First-principles data

Ag2HgGeTe4 in I-42m; r2SCAN+rVV10; bulk modulus B: 46 GPa
Li2TiN2 in #73; r2SCAN; bulk modulus B: 99 GPa
Hf3Sb2 in #139; r2SCAN; bulk modulus B: 98 GPa
PbHg6Al8Te20 in I-4; r2SCAN+rVV10; bulk modulus B: 32 GPa